trigonal potassium tantalum lead oxide K3Ta2PbO9 (space group P-3m1), neutral K vacancy (V_K) (site 1 of 2), vs. pure elements, 30 atoms/cell by mBEEF (remark: doubtful: it includes the strain energy of another functional's geometry) -> defect formation energy 5.04 eV
monoclinic indium gallium aluminum arsenide In2Ga3AlAs6 (space group P2), neutral In vacancy (V_In), vs. pure elements, 24 atoms/cell by PET-OMat-S (machine-learned potential) -> defect formation energy 2.98 eV